Relaxed structures from a DFT study of the aqueous cleavage of the Si-N bond of Si(OH)3-NHSiH3 (a cluster model of silicon nitride) by H3PO4; 6 further explicit waters

They can include metastable forms and fragments. Learned potentials proposed many of the starting structures.

The reactants' complex (22 H, 1 N, 13 O, 1 P and 2 Si atoms, singlet), relaxed in B3LYP-D4 in a continuum of water:
39
pbc="F F F"
O 0.885 -1.515 1.858
Si 1.036 0.035 2.253
O -0.152 0.704 3.122
O 2.397 0.326 3.087
N 1.09 0.962 0.689
Si 1.25 2.777 0.703
O -0.946 -1.241 -2.563
P -1.298 -1.267 -1.026
O -0.387 -2.218 -0.275
O -2.772 -1.843 -1.075
O -1.291 0.145 -0.454
O 2.763 -0.127 -1.249
O 2.109 -2.738 -1.213
O -3.822 -1.898 1.337
O -2.528 0.491 1.901
O -1.113 2.227 -2.218
O 0.858 0.528 -3.153
H 0.354 -1.8 1.044
H -1.081 0.661 2.762
H 3.221 -0.121 2.842
H 1.832 0.557 0.057
H 2.25 3.122 1.731
H -0.085 3.311 1.026
H 1.694 3.161 -0.65
H -0.208 -0.582 -2.815
H 3.717 0.024 -1.32
H 0.192 0.714 0.181
H -3.422 -1.07 1.694
H 2.629 -1.114 -1.255
H 2.061 -3.126 -2.1
H 1.168 -2.613 -0.932
H -3.472 -2.613 1.89
H -3.195 -1.929 -0.162
H -2.161 0.46 0.976
H -3.097 1.276 1.939
H -1.131 3.08 -1.76
H -1.286 1.544 -1.527
H 1.593 0.402 -2.508
H 0.35 1.309 -2.838

The products' complex (22 H, 1 N, 13 O, 1 P and 2 Si atoms, singlet), relaxed in B3LYP-D4 in a continuum of water:
39
pbc="F F F"
O -0.386 1.263 0.331
Si 0.986 1.104 1.211
O 1.139 2.235 2.362
O 2.272 1.223 0.23
N -0.821 -2.311 -1.764
Si -2.51 -1.718 -1.422
O -1.125 -1.841 1.997
P 0.35 -1.846 1.748
O 1.018 -2.655 2.959
O 0.835 -2.394 0.43
O 0.949 -0.378 1.949
O 2.52 -0.96 -1.204
O -1.124 2.215 3.835
O 2.282 3.149 -1.807
O -0.187 1.963 -2.353
O -2.355 0.524 2.028
O 0.67 -0.434 -3.208
H -1.237 1.073 0.804
H 0.364 2.31 2.983
H 2.444 0.418 -0.357
H -0.225 -2.383 -0.893
H -3.108 -2.672 -0.472
H -2.36 -0.364 -0.869
H -3.204 -1.72 -2.725
H 0.342 0.48 -2.977
H 1.973 -2.808 2.857
H 1.984 -1.558 -0.63
H -0.302 -1.657 -2.404
H 1.951 -0.802 -1.992
H -1.674 1.597 3.297
H -1.019 1.777 4.694
H 2.367 2.556 -1.027
H 2.261 4.045 -1.439
H -0.385 1.718 -1.422
H 0.642 2.489 -2.271
H -2.011 -0.41 2.063
H -3.302 0.466 1.832
H 0.795 -0.451 -4.168
H -0.811 -3.239 -2.209

An intermediate (22 H, 1 N, 13 O, 1 P and 2 Si atoms, singlet), relaxed in B3LYP-D4 in a continuum of water:
39
pbc="F F F"
O 0.98 -0.809 -0.247
Si 1.096 0.84 0.008
O 0.377 1.498 1.358
O 2.195 1.753 -0.849
N 2.633 0.374 1.204
Si 3.817 -0.836 0.583
O -1.889 1.236 -2.955
P -1.544 0.554 -1.563
O -1.281 -0.929 -1.729
O -2.695 0.91 -0.634
O -0.223 1.258 -1.095
O -2.147 -2.701 0.143
O 0.186 -2.546 1.698
O -3.037 -0.635 1.358
O -1.004 -0.35 2.901
O -1.961 2.865 1.107
O 0.087 1.029 -4.714
H 0.249 -1.058 -0.865
H -0.436 2.047 1.208
H 1.82 2.168 -1.639
H 3.104 1.252 1.447
H 3.951 -0.678 -0.876
H 3.324 -2.175 0.957
H 5.114 -0.565 1.245
H -1.158 1.142 -3.636
H -1.83 -2.138 -0.611
H 2.236 0.039 2.09
H -2.782 -1.537 0.926
H -1.337 -2.862 0.678
H 0.854 -3.184 1.989
H 0.627 -1.971 1.026
H -2.263 -0.456 2.017
H -2.927 0.035 0.576
H -0.547 -1.192 2.671
H -0.46 0.338 2.449
H -1.893 3.723 0.663
H -2.329 2.249 0.426
H 0.166 0.129 -5.069
H 0.926 1.181 -4.248

An intermediate (22 H, 1 N, 13 O, 1 P and 2 Si atoms, singlet), relaxed in B3LYP-D4 in a continuum of water:
39
pbc="F F F"
O 0.758 -0.849 0.2
Si 0.756 0.822 0.21
O -0.158 1.624 1.366
O 1.857 1.67 -0.673
N 2.15 0.664 1.618
Si 3.503 -0.491 1.304
O -2.128 0.596 -2.911
P -1.738 0.113 -1.474
O -1.414 -1.351 -1.379
O -3.001 0.526 -0.647
O -0.523 0.973 -1.029
O -2.241 -2.989 0.704
O -0.041 -2.331 2.361
O -3.372 -0.64 1.584
O -1.312 -0.029 3.33
O 1.311 2.605 -3.226
O -0.175 0.735 -4.581
H 0.102 -1.251 -0.415
H -0.987 1.99 1.023
H 1.59 1.973 -1.569
H 2.515 1.608 1.788
H 3.087 -1.808 1.822
H 4.683 0.006 2.046
H 3.784 -0.525 -0.141
H -1.358 0.618 -3.584
H -1.95 -2.478 -0.085
H 1.683 0.404 2.496
H -3.09 -1.56 1.347
H -1.473 -2.942 1.313
H 0.658 -2.879 2.748
H 0.383 -1.832 1.623
H -2.697 -0.356 2.252
H -3.128 0.068 0.275
H -0.837 -0.873 3.162
H -0.856 0.612 2.744
H 2.14 2.889 -3.643
H 0.765 3.408 -3.186
H 0.437 1.381 -4.15
H 0.319 -0.098 -4.626
